1. amorphous Si3N4 with 4.3 NH2 and 4.3 NH per 100 Å² of surface, reaction [CH3O3S]* + Mo(CO)6 → [CH3O3S]Mo(CO)5* + CO at a full inhibitor layer of methanesulfonic acid (bound by MeSO3H + NH2* → CH3SO3* + NH3; 3.4 per nm²), A = 1.16 nm², P = 10 Pa: transition-state theory on rev-vdW-DF2//r²SCAN+rVV10 (remark: not checked against measurements; its edge-sharing tetrahedra may be unusually reactive; one patch of a glass that a learned potential made; the slab has a lower form; with estimated vibrations) Arrhenius activation energy of the reaction from the adsorbed state (250 °C) 1.34 eV, log10 of the rate constant of the reaction from the adsorbed state in s⁻¹ (250 °C) 0.0, log10 of the reverse rate constant in s⁻¹ (250 °C) 10.4, log10 of the reaction probability per collision (250 °C) -12.5